First-principles data

Calculations on C₃H₄BN₂Cl₃ [P1̄] with r2SCAN+rVV10 yield an effective mass of holes at 10° to the ab-plane normal of 1.9 mₑ, a hole mass along an axis tilted 11° from [11̄0] of 7.2 mₑ and a hole mass along an axis tilted 5° from [110] of 13 mₑ.

Calculations on Ag1 Au1 Ga2 S4 [I4̄] with r2SCAN meta-GGA yield a hole effective mass in the ab plane of 1.2 mₑ and a m*h,∥c of 0.56 mₑ.

With r2SCAN+rVV10, we obtain for I3 O2 Rb7 [Cmmm] a m*h,∥c of 0.52 mₑ and an effective hole mass parallel to a of 7.9 mₑ.

Calculations on Co3TeO8 [P63mc] with r2SCAN+U yield a hole effective mass in the ab plane of 2.1 mₑ and a m*h,∥c of 17 mₑ.

With r2SCAN meta-GGA, we obtain for Zr2Ni2InSb [Pm] a b-axis hole mass mh,b of 0.53 mₑ, an effective mass of holes at 18° to the ab-plane normal of 3.0 mₑ and an effective mass of holes at 18° to the a-axis of 8.3 mₑ.

With r2SCAN+U+rVV10, we obtain for Cl6 Mn1 Pb1 Sr1 [P3̄1c] a hole effective mass in the ab plane of 2.3 mₑ and a m*h,∥c of 15 mₑ.

With r2SCAN meta-GGA, we obtain for chromatite (calcium chromate) a hole effective mass in the ab plane of 3.9 mₑ and a m*h,∥c of 9.7 mₑ.

With r2SCAN+U, we obtain for Fe₂SiO₄ (iron orthosilicate) [Pnma] a m*h,∥c of 23 mₑ and a b-axis hole mass mh,b of 33 mₑ.

Calculations on Na3Ag3CuCl8 [C2/m] with r2SCAN meta-GGA yield a m*h,∥c of 1.4 mₑ, a b-axis hole mass mh,b of 2.3 mₑ and an effective mass of holes normal to the (100) plane of 34 mₑ.

Calculations on C₁₈H₁₄FNO₃S [P1̄] with r2SCAN+rVV10 yield a mh* (14° from a*) of 12 mₑ, a mh* (23° from b*) of 16 mₑ and a hole mass along an axis tilted 11° from [011̄] of 42 mₑ.

With r2SCAN meta-GGA, we obtain for Cs2PbGeO4 [Pmmn] a b-axis hole mass mh,b of 0.40 mₑ, a m*h,∥c of 24 mₑ and an effective hole mass parallel to a of 25 mₑ.

With r2SCAN meta-GGA, we obtain for Ag2 F6 Pd1 [P3̄1m] a hole effective mass in the ab plane of 5.6 mₑ and a m*h,∥c of 3.2 mₑ.

With r2SCAN meta-GGA, we obtain for Cu1 F8 In1 Na2 [P1̄] a hole mass along an axis tilted 12° from [101] of 6.6 mₑ, an effective mass of holes at 26° to the a-axis of 19 mₑ and a mh* (11° from b*) of 31 mₑ.

With r2SCAN+rVV10, we obtain for Au1 Ba1 La1 Te3 [Cmcm] an effective hole mass parallel to a of 0.24 mₑ, a b-axis hole mass mh,b of 0.87 mₑ and a m*h,∥c of 0.93 mₑ.

Calculations on Br1 Cl4 Pu1 Tl2 [R3̄m] with r2SCAN+rVV10 yield a hole effective mass in the ab plane of 3.5 mₑ.

Calculations on Ba1 Ca2 O5 Pt1 [Immm] with r2SCAN meta-GGA yield an effective hole mass parallel to a of 0.64 mₑ and a b-axis hole mass mh,b of 2.0 mₑ.